Relaxed structures from a DFT study of Cu on Ga's site next to Si on Ga's site in GaAs (F-43m)

They can include metastable forms and reference structures, such as a clean host or a free molecule. Learned potentials proposed many of the starting structures, and made any amorphous part.

A periodic cell (As128CuGa126Si, net moment 1 μB), relaxed in HSE06:
256
Lattice="-11.3671 11.3671 11.3671 11.3671 -11.3671 11.3671 11.3671 11.3671 -11.3671" pbc="T T T"
As 9.95 9.95 -7.115
Ga 5.689 5.688 -5.673
Ga 8.53 8.531 -5.701
Ga 14.203 8.524 -5.679
Ga 8.524 14.204 -5.679
As 9.952 7.105 -4.286
As 7.105 9.952 -4.286
As 7.099 4.284 -4.232
As 4.284 7.099 -4.231
As 12.775 9.946 -4.25
As 9.946 12.776 -4.25
Ga 11.356 2.845 -2.841
Ga 5.63 2.869 -2.83
Ga 2.871 5.631 -2.828
Ga 8.53 5.735 -2.829
Ga 14.213 5.676 -2.85
Ga 5.735 8.529 -2.828
Ga 11.362 8.498 -2.847
Ga 2.845 11.355 -2.84
Ga 8.498 11.362 -2.847
Ga 5.676 14.213 -2.85
As 1.422 1.422 -1.421
As 7.083 1.443 -1.425
As 12.78 1.426 -1.421
As 18.472 1.424 -1.418
As 4.317 4.313 -1.378
As 9.921 4.266 -1.425
As 15.629 4.262 -1.421
As 1.444 7.083 -1.424
As 12.793 7.101 -1.424
As 4.266 9.921 -1.424
As 9.921 9.922 -1.385
As 1.426 12.78 -1.421
As 7.101 12.793 -1.424
As 4.261 15.629 -1.422
As 1.423 18.472 -1.418
As 7.119 7.117 -1.34
Ga 0.004 0.004 -0.005
Ga 5.678 0.016 0.004
Ga 11.348 0.015 0.001
Ga 17.046 0.006 0.001
Ga 2.873 2.873 -0.048
Ga 8.459 2.891 0.014
Ga 14.195 2.852 -0.002
Ga 0.016 5.678 0.005
Cu 5.698 5.702 -0.017
Ga 11.346 5.688 -0.031
Ga 2.891 8.459 0.017
Si 8.517 8.517 -0.044
Ga 0.015 11.348 0.001
Ga 5.688 11.346 -0.031
Ga 2.852 14.195 -0.002
Ga 0.006 17.046 0.001
As 1.424 -1.417 1.419
As 7.099 -1.416 1.422
As 12.776 -1.411 1.42
As 18.469 -1.417 1.419
As -1.417 1.424 1.419
As 4.255 1.436 1.418
As 9.915 1.446 1.416
As 15.62 1.429 1.42
As 1.437 4.256 1.418
As 7.022 4.324 1.426
As 12.764 4.28 1.418
As 4.325 7.022 1.428
As -1.416 7.099 1.422
As 9.89 7.145 1.377
As 15.631 7.101 1.42
As 1.445 9.916 1.416
As 7.144 9.89 1.378
As -1.411 12.777 1.42
As 4.28 12.764 1.418
As 1.429 15.62 1.42
As 7.101 15.631 1.42
As -1.418 18.469 1.419
Ga 5.682 -2.838 2.846
Ga 11.371 -2.84 2.848
Ga 17.051 -2.839 2.84
Ga 2.846 0.01 2.836
Ga 8.518 0.006 2.843
Ga 14.203 0.003 2.841
Ga 19.894 0.006 2.834
Ga 0.01 2.847 2.836
Ga 11.351 2.846 2.838
Ga 17.048 2.848 2.837
Ga 5.685 2.853 2.841
Ga -2.838 5.682 2.846
Ga 2.852 5.688 2.842
Ga 8.467 5.671 2.833
Ga 14.202 5.685 2.837
Ga 0.006 8.519 2.843
Ga 5.668 8.47 2.835
Ga 11.352 8.548 2.83
Ga -2.84 11.371 2.848
Ga 2.846 11.352 2.838
Ga 8.548 11.352 2.83
Ga 0.002 14.204 2.841
Ga 5.685 14.202 2.837
Ga 2.848 17.048 2.837
Ga -2.84 17.051 2.84
Ga 0.005 19.894 2.834
As 12.767 7.105 4.244
As 7.105 12.767 4.245
As 7.105 -4.261 4.264
As 12.796 -4.26 4.271
As 4.256 -1.418 4.268
As 9.945 -1.418 4.262
As 15.626 -1.421 4.261
As 1.42 1.42 4.266
As 7.098 1.42 4.269
As 12.78 1.425 4.259
As 18.471 1.426 4.256
As -1.418 4.256 4.268
As 4.253 4.254 4.276
As 9.942 4.282 4.252
As 15.624 4.265 4.26
As -4.261 7.105 4.264
As 1.418 7.099 4.27
As 7.106 7.107 4.286
As -1.419 9.945 4.263
As 4.281 9.944 4.253
As 9.944 9.945 4.274
As -4.26 12.796 4.271
As 1.425 12.781 4.259
As -1.421 15.626 4.261
As 4.265 15.624 4.26
As 1.426 18.471 4.256
Ga 14.229 -2.85 5.703
Ga 8.529 -2.843 5.687
Ga -0.001 -0.001 5.68
Ga 5.682 -0.002 5.689
Ga 11.368 -0.002 5.684
Ga 17.047 0.009 5.67
Ga 2.838 2.838 5.693
Ga 8.521 2.848 5.675
Ga 14.204 2.842 5.681
Ga -0.003 5.682 5.69
Ga 5.674 5.675 5.689
Ga 11.361 5.686 5.685
Ga -2.843 8.529 5.686
Ga 2.847 8.522 5.676
Ga 8.523 8.524 5.7
Ga 14.197 8.527 5.672
Ga -0.002 11.368 5.684
Ga 5.686 11.362 5.685
Ga -2.85 14.229 5.703
Ga 2.842 14.204 5.682
Ga 8.527 14.197 5.673
Ga 0.009 17.047 5.67
As 4.264 -4.264 7.103
As 9.952 -4.264 7.106
As 7.107 -1.423 7.107
As 12.791 -1.427 7.105
As 4.259 1.416 7.112
As 9.947 1.424 7.1
As 15.626 1.418 7.102
As -4.264 4.264 7.103
As 1.416 4.259 7.112
As 7.103 4.26 7.109
As 12.786 4.264 7.103
As -1.424 7.107 7.108
As 4.26 7.104 7.109
As 9.947 7.103 7.113
As 15.622 7.107 7.098
As 1.424 9.947 7.101
As 7.103 9.948 7.113
As 12.787 9.944 7.104
As -4.264 9.952 7.106
As -1.427 12.791 7.105
As 4.264 12.787 7.104
As 9.944 12.787 7.104
As 1.417 15.626 7.102
As 7.107 15.622 7.098
Ga 8.532 -5.691 8.522
Ga 11.383 -2.855 8.535
Ga 5.688 -2.847 8.526
Ga 2.842 -0.005 8.531
Ga 8.531 -0.002 8.525
Ga -0.005 2.842 8.531
Ga 5.683 2.837 8.529
Ga 11.369 2.839 8.526
Ga -2.847 5.688 8.527
Ga 2.837 5.683 8.529
Ga 8.524 5.679 8.53
Ga 14.207 5.686 8.524
Ga -5.691 8.532 8.522
Ga -0.002 8.531 8.525
Ga 5.679 8.524 8.53
Ga 11.368 8.526 8.53
Ga -2.855 11.382 8.534
Ga 2.838 11.369 8.526
Ga 8.526 11.368 8.53
Ga 5.685 14.207 8.524
As 9.954 -7.105 9.946
As 7.109 -4.267 9.945
As 4.266 -1.424 9.948
As 9.954 -1.428 9.945
As 1.41 1.411 9.948
As 7.108 1.417 9.948
As -1.424 4.266 9.948
As 4.257 4.257 9.948
As 9.949 4.259 9.949
As -4.267 7.109 9.945
As 1.417 7.108 9.948
As 7.101 7.101 9.949
As 4.259 9.95 9.949
As 9.945 9.945 9.949
As -7.105 9.953 9.946
As -1.428 9.953 9.945
Ga 8.531 -8.522 11.365
Ga 5.687 -5.685 11.364
Ga 2.848 -2.846 11.365
Ga 8.531 -2.846 11.37
Ga 0.002 0.003 11.394
Ga 5.687 -0.002 11.371
Ga -2.846 2.848 11.365
Ga 2.836 2.836 11.372
Ga 8.531 2.835 11.369
Ga -5.685 5.687 11.364
Ga -0.002 5.687 11.371
Ga 5.68 5.68 11.369
Ga -8.522 8.531 11.365
Ga -2.846 8.531 11.37
Ga 2.835 8.531 11.369
Ga 8.524 8.524 11.367
As 7.107 -7.102 12.787
As 1.43 -1.422 12.788
As 7.109 -1.421 12.791
As -1.422 1.43 12.788
As 4.265 1.421 12.789
As 1.421 4.266 12.789
As 7.107 4.259 12.788
As -7.103 7.107 12.787
As -1.421 7.109 12.791
As 4.259 7.107 12.788
Ga 5.686 -2.844 14.207
Ga 2.848 0.003 14.213
Ga 0.003 2.848 14.213
Ga 5.685 2.845 14.214
Ga -2.844 5.686 14.207
Ga 2.845 5.685 14.214
As 4.264 -1.425 15.626
As 1.42 1.42 15.626
As -1.425 4.264 15.627
As 4.266 4.266 15.635
As 7.104 7.104 15.626
Ga 5.68 -5.681 17.048
Ga 5.681 0 17.049
Ga 2.84 2.84 17.05
Ga -5.681 5.68 17.048
Ga 0.001 5.681 17.049
Ga 0.004 0.004 17.056
As 4.261 1.417 18.461
As 1.418 4.261 18.462
Ga 2.839 0.006 19.889
Ga 0.007 2.839 19.889

A periodic cell (As128CuGa126Si, charge -1), relaxed in HSE06:
256
Lattice="-11.3671 11.3671 11.3671 11.3671 -11.3671 11.3671 11.3671 11.3671 -11.3671" pbc="T T T"
As 7.103 7.103 -7.099
As 9.949 9.949 -7.111
Ga 5.688 5.688 -5.656
Ga 8.53 8.53 -5.69
Ga 14.205 8.527 -5.682
Ga 8.526 14.205 -5.682
As 9.95 7.1 -4.277
As 7.1 9.95 -4.277
As 12.776 9.948 -4.252
As 9.948 12.776 -4.252
As 7.1 4.283 -4.218
As 4.282 7.1 -4.218
Ga 11.354 2.847 -2.834
Ga 17.051 2.84 -2.842
Ga 5.628 2.874 -2.803
Ga 2.873 5.628 -2.804
Ga 8.524 5.737 -2.803
Ga 14.211 5.678 -2.849
Ga 5.737 8.525 -2.803
Ga 11.361 8.499 -2.847
Ga 2.847 11.354 -2.834
Ga 8.499 11.361 -2.847
Ga 5.678 14.212 -2.849
As 1.424 1.425 -1.418
As 7.099 1.442 -1.417
As 12.783 1.421 -1.42
As 18.472 1.42 -1.421
As 4.328 4.329 -1.368
As 9.921 4.251 -1.416
As 15.628 4.262 -1.42
As 1.441 7.099 -1.417
As 12.792 7.101 -1.423
As 4.251 9.921 -1.416
As 9.92 9.92 -1.384
As 1.421 12.783 -1.42
As 7.101 12.793 -1.423
As 4.261 15.629 -1.42
As 1.42 18.472 -1.421
As 7.104 7.105 -1.329
Ga 2.884 2.885 -0.051
Ga 5.682 0.021 0.002
Ga 11.368 -0.006 0.007
Ga 17.046 0.003 -0.001
Ga 14.193 2.851 0
Ga 0.021 5.682 0.002
Cu 5.704 5.704 0.005
Ga 11.34 5.685 -0.034
Si 8.509 8.509 -0.049
Ga 5.684 11.34 -0.034
Ga -0.006 11.368 0.007
Ga 2.85 14.193 0
Ga 0.003 17.046 -0.001
Ga 8.491 2.858 0.06
Ga 2.858 8.491 0.06
As 1.424 -1.415 1.419
As 7.101 -1.415 1.422
As 18.469 -1.419 1.42
As -1.416 1.424 1.419
As 4.264 1.443 1.417
As 9.951 1.409 1.421
As 15.621 1.427 1.42
As 1.442 4.265 1.417
As 7.046 4.298 1.364
As 12.762 4.278 1.418
As 4.298 7.046 1.364
As -1.415 7.101 1.422
As 9.882 7.136 1.376
As 15.63 7.102 1.419
As 7.136 9.882 1.376
As 1.409 9.952 1.421
As 4.278 12.763 1.418
As 1.426 15.621 1.42
As 7.101 15.63 1.419
As -1.42 18.47 1.42
Ga 5.682 -2.836 2.844
Ga 17.053 -2.842 2.846
Ga 2.854 0.017 2.828
Ga 8.528 0 2.849
Ga 14.209 -0.003 2.845
Ga 19.895 0.005 2.834
Ga 11.356 2.836 2.843
Ga 17.049 2.847 2.837
Ga 0.016 2.854 2.828
Ga 5.731 2.865 2.814
Ga 8.454 5.623 2.807
Ga -2.836 5.683 2.844
Ga 2.864 5.732 2.814
Ga 14.199 5.684 2.835
Ga 0 8.529 2.849
Ga 5.623 8.454 2.807
Ga 11.344 8.54 2.821
Ga 8.54 11.344 2.821
Ga 2.836 11.356 2.843
Ga -0.003 14.209 2.845
Ga 5.683 14.2 2.835
Ga 2.846 17.049 2.837
Ga -2.842 17.053 2.846
Ga 0.005 19.896 2.834
Ga 11.376 -2.846 2.853
Ga -2.846 11.377 2.853
As 4.263 4.263 4.238
As 7.096 7.096 4.248
As 12.764 7.105 4.242
As 7.104 12.765 4.242
As 7.104 -4.262 4.263
As 12.799 -4.263 4.277
As 4.257 -1.416 4.265
As 9.949 -1.426 4.267
As 15.629 -1.424 4.267
As 1.423 1.424 4.26
As 7.101 1.414 4.267
As 12.787 1.421 4.263
As 18.471 1.426 4.256
As -1.417 4.257 4.265
As 9.947 4.279 4.251
As 15.623 4.265 4.259
As -4.262 7.105 4.263
As 1.414 7.101 4.267
As -1.426 9.95 4.267
As 4.278 9.948 4.251
As 9.94 9.941 4.267
As -4.264 12.799 4.277
As 1.42 12.788 4.263
As -1.425 15.629 4.267
As 4.264 15.624 4.259
As 1.425 18.471 4.256
Ga 14.233 -2.854 5.714
Ga 8.53 -2.847 5.689
Ga 0.003 0.003 5.676
Ga 5.689 -0.003 5.686
Ga 11.372 -0.006 5.688
Ga 17.05 0.007 5.675
Ga 8.526 2.843 5.67
Ga 14.207 2.84 5.684
Ga 2.853 2.854 5.667
Ga -0.003 5.689 5.686
Ga 5.674 5.674 5.667
Ga 11.361 5.679 5.682
Ga -2.847 8.531 5.689
Ga 2.842 8.526 5.67
Ga 8.507 8.508 5.674
Ga 14.193 8.525 5.67
Ga -0.006 11.372 5.688
Ga 5.678 11.362 5.682
Ga -2.855 14.234 5.714
Ga 2.839 14.207 5.684
Ga 8.525 14.194 5.67
Ga 0.006 17.05 5.675
As 12.786 -7.101 7.103
As 4.264 -4.264 7.102
As 9.951 -4.265 7.108
As 7.106 -1.426 7.108
As 12.791 -1.427 7.11
As 4.26 1.421 7.1
As 9.948 1.423 7.101
As 15.627 1.418 7.105
As -4.264 4.264 7.102
As 1.421 4.26 7.1
As 7.102 4.261 7.098
As 12.788 4.264 7.104
As -1.426 7.106 7.108
As 4.26 7.102 7.098
As 9.941 7.102 7.101
As 15.621 7.106 7.097
As 1.423 9.948 7.101
As 7.102 9.942 7.101
As 12.784 9.943 7.103
As -4.265 9.951 7.108
As -7.101 12.786 7.103
As -1.428 12.791 7.11
As 4.263 12.788 7.104
As 9.943 12.785 7.103
As 1.417 15.627 7.105
As 7.106 15.621 7.097
Ga 8.532 -5.693 8.523
Ga 11.382 -2.857 8.541
Ga 5.689 -2.847 8.527
Ga 2.845 0.001 8.523
Ga 8.53 -0.002 8.525
Ga 0 2.845 8.523
Ga 5.684 2.84 8.52
Ga 11.368 2.839 8.526
Ga -2.848 5.689 8.527
Ga 2.839 5.684 8.52
Ga 8.52 5.678 8.521
Ga 14.207 5.684 8.525
Ga -5.693 8.533 8.523
Ga -0.002 8.53 8.525
Ga 5.678 8.521 8.521
Ga 11.361 8.523 8.522
Ga -2.858 11.383 8.541
Ga 2.838 11.369 8.526
Ga 8.523 11.361 8.522
As 9.953 -7.105 9.947
As 7.109 -4.267 9.946
As 4.266 -1.421 9.945
As 9.949 -1.423 9.946
As 1.412 1.412 9.945
As 7.105 1.421 9.945
As -1.421 4.266 9.945
As 4.258 4.258 9.944
As 9.945 4.261 9.945
As -4.268 7.11 9.946
As 1.42 7.105 9.945
As 7.1 7.1 9.945
As -1.423 9.95 9.946
As 4.261 9.945 9.945
As 9.944 9.944 9.946
As -7.106 9.954 9.947
Ga 8.532 -8.525 11.363
Ga 5.687 -5.685 11.365
Ga 2.847 -2.844 11.363
Ga 8.532 -2.844 11.371
Ga 0.002 0.002 11.389
Ga 5.687 0.001 11.369
Ga -2.844 2.847 11.363
Ga 2.838 2.838 11.37
Ga 8.521 2.845 11.369
Ga -5.686 5.687 11.365
Ga 0 5.687 11.369
Ga 5.679 5.68 11.368
Ga -8.525 8.532 11.363
Ga -2.844 8.532 11.371
Ga 2.844 8.522 11.369
Ga 8.522 8.523 11.365
As 7.107 -7.104 12.786
As 1.428 -1.422 12.788
As 7.107 -1.419 12.791
As -1.423 1.428 12.788
As 4.265 1.423 12.791
As 9.939 1.426 12.79
As 1.422 4.265 12.791
As 7.102 4.264 12.791
As -7.104 7.108 12.786
As -1.419 7.107 12.791
As 4.264 7.102 12.791
As 1.426 9.94 12.79
Ga 5.684 -2.843 14.206
Ga 2.845 0.003 14.214
Ga 0.003 2.846 14.214
Ga 5.682 2.847 14.22
Ga -2.843 5.685 14.206
Ga 2.847 5.682 14.22
As 4.263 -1.425 15.627
As 1.42 1.42 15.63
As -1.425 4.263 15.627
As 4.266 4.266 15.644
Ga 5.679 -5.681 17.047
Ga -5.681 5.68 17.047
Ga -0.001 -0.001 17.051
Ga 5.677 0.002 17.054
Ga 2.839 2.84 17.061
Ga 0.002 5.677 17.054
Ga 2.838 0.008 19.889
Ga 0.007 2.838 19.889
Ga 0.004 0.005 22.726

A periodic cell (As128CuGa126Si, net moment 1 μB), relaxed in DD-r2SCAN (8.6% exact exchange):
256
Lattice="-11.3151 11.3151 11.3151 11.3151 -11.3151 11.3151 11.3151 11.3151 -11.3151" pbc="T T T"
As 9.904 9.904 -7.082
Ga 8.491 8.491 -5.673
Ga 14.138 8.485 -5.653
Ga 8.485 14.139 -5.654
Ga 5.662 5.662 -5.647
As 9.905 7.072 -4.264
As 7.071 9.905 -4.264
As 7.066 4.263 -4.213
As 4.263 7.066 -4.213
As 12.717 9.901 -4.231
As 9.901 12.718 -4.231
Ga 11.304 2.832 -2.828
Ga 5.606 2.856 -2.815
Ga 2.858 5.607 -2.813
Ga 8.488 5.706 -2.815
Ga 14.147 5.651 -2.836
Ga 5.705 8.489 -2.814
Ga 11.311 8.46 -2.834
Ga 2.831 11.304 -2.827
Ga 8.459 11.311 -2.834
Ga 5.65 14.148 -2.836
As 1.416 1.416 -1.413
As 7.051 1.435 -1.417
As 12.721 1.419 -1.414
As 18.387 1.417 -1.412
As 9.876 4.245 -1.417
As 15.557 4.242 -1.415
As 4.3 4.297 -1.367
As 1.436 7.052 -1.416
As 12.734 7.069 -1.417
As 4.245 9.876 -1.417
As 9.877 9.878 -1.382
As 1.418 12.722 -1.414
As 7.068 12.735 -1.417
As 4.241 15.558 -1.415
As 1.416 18.388 -1.412
As 7.076 7.075 -1.333
Ga 0.004 0.004 -0.005
Ga 5.651 0.015 0.004
Ga 11.297 0.014 0
Ga 16.968 0.006 0.001
Ga 14.13 2.838 -0.001
Ga 2.861 2.861 -0.046
Ga 8.423 2.875 0.017
Ga 0.015 5.652 0.004
Cu 5.67 5.673 -0.014
Ga 11.295 5.661 -0.03
Ga 2.875 8.424 0.019
Si 8.474 8.475 -0.043
Ga 0.013 11.297 0.001
Ga 5.66 11.296 -0.03
Ga 2.838 14.131 -0.001
Ga 0.005 16.968 0.001
As 1.417 -1.41 1.413
As 7.066 -1.409 1.415
As 12.718 -1.405 1.414
As 18.384 -1.411 1.412
As -1.41 1.418 1.413
As 4.236 1.43 1.412
As 9.872 1.436 1.41
As 15.549 1.422 1.414
As 1.43 4.237 1.412
As 6.99 4.304 1.41
As 12.706 4.26 1.412
As 4.305 6.991 1.413
As -1.41 7.066 1.415
As 9.846 7.108 1.374
As 15.559 7.068 1.413
As 7.107 9.847 1.375
As 1.436 9.873 1.41
As -1.406 12.719 1.414
As 4.259 12.707 1.412
As 1.422 15.549 1.414
As 7.068 15.56 1.413
As -1.412 18.385 1.412
Ga 5.655 -2.825 2.833
Ga 11.318 -2.828 2.835
Ga 16.973 -2.827 2.827
Ga 2.833 0.01 2.823
Ga 8.479 0.005 2.83
Ga 14.138 0.002 2.829
Ga 19.803 0.005 2.821
Ga 0.01 2.834 2.823
Ga 5.663 2.842 2.825
Ga 11.299 2.832 2.825
Ga 16.97 2.835 2.824
Ga 8.427 5.64 2.818
Ga -2.825 5.656 2.833
Ga 2.841 5.666 2.825
Ga 14.137 5.659 2.824
Ga 5.637 8.43 2.82
Ga 0.005 8.48 2.831
Ga 11.3 8.508 2.818
Ga -2.828 11.319 2.835
Ga 2.831 11.3 2.826
Ga 8.507 11.301 2.818
Ga 0.002 14.139 2.829
Ga 5.658 14.137 2.824
Ga -2.827 16.973 2.827
Ga 2.834 16.97 2.824
Ga 0.005 19.803 2.821
As 7.072 -4.242 4.244
As 4.236 -1.412 4.248
As 9.899 -1.412 4.243
As 15.555 -1.415 4.242
As 1.414 1.414 4.246
As 7.066 1.413 4.249
As 12.722 1.418 4.24
As 18.386 1.419 4.237
As -1.412 4.237 4.248
As 15.552 4.245 4.241
As 9.896 4.261 4.233
As -4.243 7.072 4.244
As 1.412 7.067 4.249
As 12.709 7.072 4.226
As -1.413 9.9 4.243
As 4.26 9.898 4.234
As 1.418 12.723 4.24
As 7.072 12.71 4.226
As -1.416 15.555 4.242
As 4.245 15.553 4.241
As 1.419 18.387 4.237
As 12.737 -4.241 4.252
As 4.234 4.235 4.253
As 7.072 7.074 4.262
As 9.898 9.899 4.254
As -4.242 12.737 4.252
Ga 16.969 0.008 5.645
Ga 8.482 2.834 5.65
Ga 14.132 8.488 5.647
Ga 8.487 14.132 5.647
Ga 0.007 16.969 5.645
Ga 8.489 -2.83 5.661
Ga 14.163 -2.837 5.676
Ga -0.001 -0.001 5.654
Ga 5.656 -0.002 5.662
Ga 11.315 -0.002 5.658
Ga 2.826 2.827 5.664
Ga 14.139 2.829 5.656
Ga 5.648 5.649 5.662
Ga -0.003 5.656 5.663
Ga 11.309 5.66 5.658
Ga -2.831 8.49 5.66
Ga 2.833 8.483 5.65
Ga 8.482 8.483 5.672
Ga -0.003 11.316 5.658
Ga 5.659 11.31 5.659
Ga 2.828 14.139 5.656
Ga -2.837 14.163 5.676
As 4.244 -4.245 7.07
As 9.906 -4.245 7.074
As 7.073 -1.417 7.075
As 12.732 -1.42 7.073
As 4.239 1.41 7.079
As 9.901 1.417 7.068
As 15.554 1.411 7.07
As -4.245 4.245 7.07
As 1.409 4.24 7.079
As 7.07 4.24 7.076
As 12.727 4.244 7.071
As -1.418 7.074 7.075
As 4.24 7.071 7.076
As 9.901 7.071 7.08
As 15.55 7.074 7.065
As -4.245 9.906 7.073
As 1.417 9.902 7.069
As 7.07 9.902 7.08
As 12.728 9.898 7.072
As -1.421 12.732 7.073
As 4.244 12.728 7.072
As 9.898 12.728 7.072
As 1.411 15.555 7.07
As 7.074 15.551 7.066
Ga 8.492 -5.665 8.484
Ga 5.661 -2.833 8.487
Ga 11.33 -2.842 8.496
Ga 2.829 -0.005 8.491
Ga 8.491 -0.002 8.486
Ga -0.005 2.829 8.491
Ga 5.657 2.824 8.49
Ga 11.316 2.826 8.487
Ga -2.834 5.662 8.487
Ga 2.824 5.657 8.49
Ga 8.484 5.653 8.49
Ga 14.141 5.66 8.485
Ga -5.665 8.493 8.484
Ga -0.003 8.491 8.486
Ga 5.653 8.485 8.49
Ga 11.315 8.487 8.491
Ga -2.842 11.33 8.495
Ga 2.825 11.317 8.487
Ga 8.487 11.315 8.491
Ga 5.659 14.142 8.486
As 9.907 -7.072 9.9
As 7.076 -4.247 9.899
As 4.246 -1.417 9.902
As 9.907 -1.421 9.9
As 1.404 1.405 9.902
As 7.075 1.41 9.903
As -1.418 4.247 9.902
As 4.238 4.238 9.903
As 9.903 4.24 9.903
As -4.248 7.077 9.899
As 1.41 7.075 9.903
As 7.068 7.069 9.904
As -7.073 9.908 9.9
As -1.422 9.907 9.9
As 4.239 9.904 9.903
As 9.899 9.9 9.904
Ga 8.492 -8.483 11.313
Ga 5.66 -5.659 11.313
Ga 2.834 -2.833 11.313
Ga 8.491 -2.833 11.318
Ga 0.002 0.003 11.341
Ga 5.661 -0.002 11.319
Ga -2.833 2.835 11.313
Ga 2.823 2.824 11.32
Ga 8.491 2.823 11.317
Ga -5.66 5.661 11.313
Ga -0.003 5.661 11.319
Ga 5.653 5.654 11.317
Ga -8.484 8.492 11.313
Ga -2.833 8.492 11.318
Ga 2.822 8.492 11.317
Ga 8.485 8.485 11.315
As 7.074 -7.07 12.729
As 1.422 -1.416 12.73
As 7.075 -1.415 12.732
As -1.416 1.423 12.73
As 4.245 1.415 12.731
As 1.414 4.246 12.731
As 7.074 4.24 12.73
As -7.071 7.075 12.729
As -1.415 7.076 12.732
As 4.24 7.074 12.73
Ga 5.659 -2.831 14.142
Ga 2.834 0.003 14.148
Ga 0.002 2.835 14.148
Ga 5.658 2.832 14.149
Ga -2.831 5.66 14.143
Ga 2.831 5.658 14.149
As 4.244 -1.418 15.555
As 1.413 1.413 15.555
As -1.418 4.244 15.556
As 4.246 4.246 15.564
As 7.071 7.072 15.555
Ga 5.653 -5.655 16.97
Ga 0.003 0.003 16.977
Ga 5.654 0.001 16.972
Ga 2.826 2.827 16.973
Ga -5.656 5.654 16.97
Ga 0.001 5.655 16.972
As 4.241 1.412 18.378
As 1.413 4.242 18.38
Ga 2.826 0.007 19.799
Ga 0.006 2.826 19.799
